## monoclinic V5Mo2 in #12
r2SCAN meta-GGA results
orbital-resolved DOS at E_F for V 3d (eV⁻¹ per V atom): 1.18
orbital-resolved DOS at E_F for Mo 4d (eV⁻¹ per Mo atom): 0.50

## rhombohedral BiNi2FeO6 in #146
r2SCAN+U results
Bi-site V_zz: 9.24 ×10²¹ V/m²
η_Q(Bi): 0.00
unsigned quadrupole coupling constant (QCC) of Bi: 94.3 MHz
highest zero-field quadrupole resonance frequency of the Bi nuclei: 15.7 MHz
Fe-site V_zz: 2.44 ×10²¹ V/m²
η_Q(Fe): 0.00

## orthorhombic V5Co in #65
r2SCAN meta-GGA results
net magnetization: 0.037 T
electron spin polarisation at ε_F: 27 %

## CoAs2O6 in P-31m
r2SCAN+U shifted to the HSE06 gap results
photon energy at which the direct absorption coefficient reaches 1 μm⁻¹: 4.68 eV
calculated blueshift of the absorption onset from the bandgap: 0.61 eV
photon energy at which the direct absorption coefficient reaches 10 μm⁻¹: 5.18 eV
α at 589 nm (direct transitions only): 0.00 per μm
maximum theoretical PV efficiency for a 0.5-micrometer-thick absorber (direct absorption only): 0.0 %

## monoclinic KAcCu2H6 in #15
r2SCAN meta-GGA results
Cu-site V_zz: 7.57 ×10²¹ V/m²
η_Q(Cu): 0.33
unsigned quadrupole coupling constant (QCC) of Cu: 40.2 MHz
highest zero-field quadrupole resonance frequency of the Cu nuclei: 20.5 MHz

## orthorhombic Sr3SnS4 in #25
r2SCAN+rVV10 results
enthalpy of formation: -1.97 eV atom⁻¹

## monoclinic Ca2LaAgTe4 in #10
r2SCAN+rVV10 results
Ag–Te nearest-neighbor distance: 3.13 Å
Ca–Te nearest-neighbor distance: 3.14 Å
La–Te nearest-neighbor distance: 3.18 Å

## Ca2MnCrO6 in P-1
r2SCAN+U results
average Bader charge of Ca: 1.60 e
average Bader charge of Mn: 2.02 e
average Bader charge of Cr: 2.08 e
average Bader charge of O: -1.22 e

## Na6CoS4 in P63mc
r2SCAN meta-GGA results
Pugh ratio (K/G): 2.16
longitudinal sound velocity: 4.92 km s⁻¹
transverse sound velocity: 2.63 km s⁻¹
mean sound velocity v_m: 2.94 km s⁻¹
Debye temperature: 316 K
minimum phonon thermal conductivity: 0.74 W/mK

## tetragonal MgZr2Rh in #99
r2SCAN meta-GGA results
orbital-resolved DOS at E_F for Zr 4d (eV⁻¹ per Zr atom): 0.49
orbital-resolved DOS at E_F for Rh 4d (eV⁻¹ per Rh atom): 0.16

## tetragonal Rb2AgBiCl6 in #87
r2SCAN+rVV10 results
in-plane (ab) hole effective mass: 0.43 m0
hole mass parallel to the c-axis: 2.3 m0

## trigonal SrMg2MnH8 in #164
r2SCAN meta-GGA results
calculated minimum direct energy gap: 1.14 eV

## cubic YRhP in #198
r2SCAN meta-GGA results
Im ε_inter at ħω = 0.5 eV: 38
Im ε_inter at ħω = 0.75 eV: 39
Im ε_inter at ħω = 1 eV: 29
Im ε_inter at ħω = 1.25 eV: 18
Im ε_inter at ħω = 1.5 eV: 20
Im ε_inter at ħω = 2 eV: 19

## LiPb2SbSe4 in Imma
r2SCAN+rVV10 results
Im ε_inter at ħω = 3 eV: 16
Im ε_inter at ħω = 5 eV: 7.5

## rhombohedral Hg3TiO2F6 in #166
r2SCAN+rVV10 results
occupation n_2p per F atom: 5.6
occupied F 2p band center relative to the valence band maximum: -4.28 eV

## tetragonal VNiAl2 in #123
r2SCAN meta-GGA results
unsigned quadrupole coupling constant (QCC) of Ni: 5.85 MHz
highest zero-field quadrupole resonance frequency of the Ni nuclei: 2.93 MHz
Al-site V_zz: -0.84 ×10²¹ V/m²
η_Q(Al): 0.00
unsigned quadrupole coupling constant (QCC) of Al: 2.98 MHz
highest zero-field quadrupole resonance frequency of the Al nuclei: 0.895 MHz

## orthorhombic Rh3Ga in #59
r2SCAN meta-GGA results
average Bader charge of Rh: -0.22 e
average Bader charge of Ga: 0.65 e

## rhombohedral SrMgAu2 in #166
r2SCAN meta-GGA results
Im ε_inter at ħω = 3 eV: 3.7
Im ε_inter at ħω = 5 eV: 4.1

## monoclinic Eu2AlH7 in #15
r2SCAN shifted to the HSE06 gap results
static refractive index n(0): 2.36
electronic part of the relative permittivity (ε_el): 5.55
index of refraction at 589 nm: 3.06
zero-frequency electronic birefringence Δn(0): 0.108
birefringence Δn at 589 nm: 0.536
photon energy at which the direct absorption coefficient reaches 1 μm⁻¹: 2.08 eV

## tetragonal Cs4VPo4 in #137
r2SCAN+rVV10 results
average Bader charge of Cs: 0.75 e
average Bader charge of V: 1.10 e
average Bader charge of Po: -1.03 e

## orthorhombic Cs2TeCl in #63
r2SCAN+rVV10 results
V/N: 48.2 Å³ per atom

## cubic UNi4Al in #216
r2SCAN meta-GGA results
plasma frequency ω_p: 2.86 eV
rms band velocity at the Fermi level: 2.88 ×10⁵ m/s
ρ·λ: 18.1 ×10⁻¹⁶ Ω m²
transport spin polarization: -29 %

## tetragonal ScTi2Al2 in #127
r2SCAN meta-GGA results
Sc-site V_zz: 2.32 ×10²¹ V/m²
η_Q(Sc): 0.00
unsigned quadrupole coupling constant (QCC) of Sc: 12.4 MHz
highest zero-field quadrupole resonance frequency of the Sc nuclei: 2.65 MHz
Ti-site V_zz: -5.10 ×10²¹ V/m²
η_Q(Ti): 0.25

## monoclinic NiZr4(PO4)6 in #7
r2SCAN+U results
enthalpy of formation: -2.95 eV atom⁻¹